DFT results

## Ni2PbPtO6 in R3, neutral Ni vacancy (site 2 of 2), 40-atom cell, from the pure elements
HSE06 hybrid DFT results
remark: doubtful: it includes the strain energy of another functional's geometry
formation enthalpy: 4.82 eV

## Mg3Au12In in P4/mmm, neutral Mg vacancy (site 2 of 2), 32-atom cell, from the pure elements
r2SCAN-L results
remark: doubtful: it includes the strain energy of another functional's geometry
formation enthalpy: 1.44 eV

## SnHf3SSe7 in #156, neutral selenium vacancy defect (site 3 of 7), 36-atom cell, from the pure elements
r2SCAN+D3(BJ) results
formation enthalpy: 3.84 eV

## Sn4AgAuNi2 in #12, neutral tin vacancy defect (next to 1 Ag, 2 Au and 3 Ni), 32-atom cell, from the pure elements
PET-OMat-S (machine-learned potential) results
formation enthalpy: 1.63 eV

## RuCaO4 in #80, neutral interstitial copper atom, 24-atom cell, from the pure elements
r2SCAN+rVV10 results
remark: doubtful: it includes the strain energy of another functional's geometry
formation enthalpy: 0.55 eV

## BiNO4 in Aem2, neutral O vacancy (site 1 of 3), 48-atom cell, from the pure elements
HSE06+D3(BJ) results
remark: doubtful: it includes the strain energy of another functional's geometry
formation enthalpy: 3.62 eV

## BaNiCu2 in R3m, neutral Cu vacancy (site 2 of 2), 32-atom cell, from the pure elements
DFT (PBEsol) results
formation enthalpy: 0.94 eV

## AlRuZr in #63, neutral ruthenium vacancy defect, 36-atom cell, from the pure elements
HSE06 hybrid DFT results
remark: doubtful: it includes the strain energy of another functional's geometry
formation enthalpy: 2.64 eV

## Co2Rh3La2B4 in #69, neutral boron-on-cobalt antisite defect, 33-atom cell, from the pure elements
r2SCAN+rVV10 results
formation enthalpy: 1.57 eV

## AlGa2B5N8 in #6, neutral boron vacancy defect (site 2 of 5), 32-atom cell, from the pure elements
r2SCAN+D3(BJ)-ATM results
remark: doubtful: it includes the strain energy of another functional's geometry
formation enthalpy: 6.49 eV

## W2Se3Te in #25, neutral tungsten vacancy defect (site 4 of 4), 24-atom cell, from the pure elements
rVV10 results
formation enthalpy: 3.00 eV

## Co2Ni2GeSi3 in Pm, neutral Si vacancy (next to 4 Co, 2 Ni and 2 Si), 32-atom cell, from the pure elements
PET-OMat-S (machine-learned potential) results
formation enthalpy: 2.83 eV

## AlNi2V in #123, neutral vanadium-on-nickel antisite defect, 32-atom cell, from the pure elements
PET-OMat-S (machine-learned potential) results
formation enthalpy: 1.03 eV

## TiHf3C4 in #47, neutral titanium vacancy defect, 32-atom cell, from the pure elements
PET-OMat-S (machine-learned potential) results
formation enthalpy: 8.22 eV

## GaAuSc in #194, neutral gallium vacancy defect, 36-atom cell, from the pure elements
HSE06 hybrid DFT results
remark: doubtful: it includes the strain energy of another functional's geometry
formation enthalpy: 1.90 eV

## Al2CaSi2 in #194, neutral interstitial aluminum, 30-atom cell, from the pure elements
MS0 results
remark: doubtful: it includes the strain energy of another functional's geometry
formation enthalpy: 1.67 eV